Calculated properties

Pt2CuGa (space group I4/mmm) / r²SCAN / cell volume per atom 13.9 Å3/atom
SrBeSi₂N₄ (space group P6̄2c) / G0W0 from r2SCAN / theoretical smallest vertical QP gap minus fundamental QP gap (G₀W₀ without e–h interaction) 0.00 eV
CdFeO₃ (space group R3̄) / HSE06 / magnetic moment per atom 0.00 Bohr magnetons per atom
MgFe3O2(PO4)2 (space group C2) / r2SCAN+U / cell volume per atom 11.1 Å3/atom
K2YScSe4 (space group R-3m) / HSE06 / theoretical Eg 2.51 eV
Mg₂AlB₂ (space group P6̄m2) / r²SCAN / cell volume per atom 13.5 Å3/atom
Ba2LuPaO6 (space group Fm-3m) / DD-r2SCANH with spin-orbit coupling / energy by which the lowest direct gap exceeds the band gap with the DD-r2SCANH functional 0.02 eV
Cu₃Al (space group I4/mmm) / r²SCAN / elastic shear modulus 41 GPa / Young modulus 113 GPa; vs measured: Cu3Al (bcc, Im-3m): Young's modulus = 81.4 GPa (polycrystal, 873 K)
Mn3Si (space group P63/mmc) / r²SCAN / magnetic moment per atom 0.59 Bohr magnetons per atom
NpTiO5 (space group P2221) / r2SCAN+rVV10 / average discharge voltage to a 0.05 V cutoff vs. Li metal 0.89 V / capacity for lithium uptake on discharge to 0.05 V 686 mAh/g / volumetric change when discharged against lithium to a 0.05 V cut-off 60 %
RaSiN₂ (space group Cmce) / r²SCAN / cell volume per atom 16.2 Å3/atom
Ra₂BaWO₆ (space group C2/m) / r²SCAN / magnetic moment per atom 0.00 Bohr magnetons per atom